Calculated properties

Q: What does a learned potential, harmonic, on a structure that the potential relaxed and DFT didn't give for Re2O5 in P6/mmm?
A: The wavenumber of the lowest-lying q = 0 optical phonon computed with an ML potential (negative for an unstable mode) is 36 cm^-1, the highest Γ-point phonon frequency without LO-TO splitting (machine-learning potential) is 777 cm^-1, the minimum phonon frequency over cell-doubling q-points with a machine-learned interatomic potential (negative values denote imaginary frequencies) is -96 cm^-1, the frequency of the most unstable phonon mode with a machine-learned interatomic potential (negative, or 0 if all modes are stable) is -96 cm^-1 and the highest phonon frequency from a machine-learned interatomic potential is 834 cm^-1.

Task: estimate the r²SCAN result for lead hafnium oxide (PbHfO₃) in Ima2.
Answer: electron effective mass 0.38 m0

Q: What does G0W0 with the Wannier-Mott model (from r2SCAN) give for K₃Au₃P₂ in R3̄m (remark: with the binding by the Wannier-Mott model)?
A: The theoretical optical energy gap from BSE on top of G0W0 is 1.86 eV.

Task: estimate the r²SCAN result for CaH2F2 in Pa-3.
Answer: ΔH_f -2.4 eV/atom